DFT results

compound, symmetry, theory, result
Fe₅O₁₂P₂, P1̄, r2SCAN+U, largest atomic magnetic moment 3.95 μB; magnetization 0.00 T; magnetic energy difference ΔE = E_other − EFM (lowest-energy other order) -53 meV per magnetic atom
Ta₄GdC₅, C2/m, DFT-r2SCAN, largest atomic magnetic moment 6.84 μB; magnetization 0.00 T; Fermi-level spin polarization magnitude 0.0 %; magnetic energy difference ΔE = E_other − EFM (lowest-energy other order) -2 meV per magnetic atom
MnCoMg₂O₄, R3m, r2SCAN+U, largest atomic magnetic moment 4.21 μB; magnetization 0.00 T
La4NiMn3O12, P-1, r2SCAN+rVV10, largest atomic magnetic moment 3.35 μB; magnetization 0.65 T; Fermi-level spin polarization magnitude 100 %; magnetic energy difference ΔE = E_other − EFM (lowest-energy other order) 17 meV per magnetic atom